ilmenite-type KSbO₃
functional: GGA-PBE
mean electron effective mass: 0.44 m_e